Simulation summary

OsFe2NiB4 (Pm) was studied in DFT (PBEsol) (remark: doubtful: it includes the strain energy of another functional's geometry), where its energy relative to the composition-weighted average of OsFe3B4 and OsNi3B4 in their Pm forms equals -15.26 meV per atom.